First-principles data

At the PET-OMat-S (machine-learned potential) level, PbSi<sub>4</sub>C<sub>5</sub> [Cm, #8] (remark: without LO-TO splitting) shows a top optical phonon of 886 cm-1. According to PBEsol, Fe<sub>4</sub>CrV<sub>5</sub> [P4/mmm, #123] (remark: doubtful; without LO-TO splitting) has a top optical phonon of 330 cm-1. At the PET-OMat-S (machine-learned potential) level, CuCo<sub>3</sub>TaTi [R3m, #160] (remark: without LO-TO splitting) shows a top optical phonon of 388 cm-1. According to PBEsol, Co<sub>7</sub>V [P-6m2, #187] (remark: doubtful; without LO-TO splitting) has a top optical phonon of 296 cm-1. At the BEEF-vdW level, Tl<sub>2</sub>PdF<sub>6</sub> [P-3m1, #164] (remark: without LO-TO splitting) shows a top optical phonon of 519 cm-1. According to HSE06, MoPt7 [P-6m2] (remark: without LO-TO splitting) has a top optical phonon of 195 cm-1. According to PBEsol, AgCs<sub>2</sub>SiBr<sub>5</sub>Cl [I4mm, #107] (remark: without LO-TO splitting) has a top optical phonon of 254 cm-1. According to SevenNet-0 (machine-learned potential), AuInSn [R3m] (remark: without LO-TO splitting) has a top optical phonon of 125 cm-1. According to LDA, AgHBr<sub>2</sub> [I4/mcm, #140] (remark: without LO-TO splitting) has a top optical phonon of 1022 cm-1. According to SevenNet-l3i5 (machine-learned potential), In2TiFCl4 [P4/mmm] (remark: without LO-TO splitting) has a top optical phonon of 396 cm-1. According to PET-OMAD-S (machine-learned potential), Zn<sub>4</sub>PbS<sub>3</sub>Se<sub>2</sub> [C2/m, #12] (remark: without LO-TO splitting) has a top optical phonon of 286 cm-1. According to PBEsol, a sheet of ScSbSe<sub>3</sub> (+1.6% biaxial strain in its plane) (remark: without LO-TO splitting) has a top optical phonon of 265 cm-1. At the MACE-MPA-0 (machine-learned potential) level, SnCo<sub>2</sub>Ti [P4/mmm, #123] (-1% biaxial strain in the (001) plane) (remark: without LO-TO splitting) shows a top optical phonon of 252 cm-1. According to SevenNet-l3i5+D3(BJ) (machine-learned potential), RbAuH2S2 [Pm] (remark: doubtful: it relaxed to a cell whose proportions differ from the given one's by over 8%; without LO-TO splitting) has a top optical phonon of 2700 cm-1. At the SevenNet-l3i5 (machine-learned potential) level, LuSmSi [I4/mmm, #139] (remark: without LO-TO splitting) shows a top optical phonon of 227 cm-1. At the PET-OMat-S (machine-learned potential) level, Rb3TaSeTe3 [R3m] (remark: without LO-TO splitting) shows a top optical phonon of 273 cm-1. According to SevenNet-0 (machine-learned potential), Cs<sub>3</sub>O<sub>4</sub>F [I4/mmm, #139] (remark: without LO-TO splitting) has a top optical phonon of 1120 cm-1. According to rVV10, C<sub>12</sub>F<sub>8</sub>N<sub>4</sub>O<sub>2</sub> [C2/m, #12] (remark: without LO-TO splitting) has a top optical phonon of 1649 cm-1. At the PET-OMAD-S+D3(BJ) (machine-learned potential) level, C<sub>10</sub>H<sub>16</sub>O<sub>5</sub> [P1, #1] (at 2 GPa) (remark: without LO-TO splitting) shows a top optical phonon of 3210 cm-1. At the MACE-MPA-0 (machine-learned potential) level, GaLiO<sub>2</sub> [P6<sub>3</sub>/mmc, #194] (remark: without LO-TO splitting) shows a top optical phonon of 864 cm-1. At the PET-OMat-S (machine-learned potential) level, Ag<sub>4</sub>HfSc<sub>5</sub> [P4/mmm, #123] (remark: without LO-TO splitting) shows a top optical phonon of 196 cm-1. According to HSE06, IrSr<sub>2</sub> [C2/m, #12] (remark: without LO-TO splitting) has a top optical phonon of 153 cm-1. According to SevenNet-0 (machine-learned potential), MgLa2Zn3 [P4/mmm] (remark: without LO-TO splitting) has a top optical phonon of 184 cm-1. According to SevenNet-0 (machine-learned potential), MgTiSi2O7 [C2] (remark: without LO-TO splitting) has a top optical phonon of 1061 cm-1. According to PBEsol, CdZnSe2 [P3m1] (remark: without LO-TO splitting) has a top optical phonon of 210 cm-1. According to PET-OMat-S (machine-learned potential), Ni<sub>2</sub>VSi<sub>3</sub> [R3m, #160] (remark: without LO-TO splitting) has a top optical phonon of 358 cm-1. According to PBEsol, ZnHg<sub>2</sub>Sb<sub>2</sub> [P3m1, #156] (remark: without LO-TO splitting) has a top optical phonon of 128 cm-1. According to MACE-MPA-0 (machine-learned potential), Ni<sub>5</sub>TiSc<sub>4</sub> [P4/mmm, #123] (remark: without LO-TO splitting) has a top optical phonon of 224 cm-1. At the PET-OMat-S (machine-learned potential) level, InGeP [Cm, #8] (remark: without LO-TO splitting) shows a top optical phonon of 272 cm-1. At the Stillinger-Weber (force field) level, HgCd4S5 [I-4] (remark: without LO-TO splitting) shows a top optical phonon of 377 cm-1. According to PBEsol, Ta<sub>2</sub>Li<sub>2</sub>SeO<sub>3</sub> [P3m1, #156] (remark: without LO-TO splitting) has a top optical phonon of 629 cm-1. According to PET-OMat-S (machine-learned potential), NiPtBa<sub>4</sub> [C2/m, #12] (remark: without LO-TO splitting) has a top optical phonon of 112 cm-1.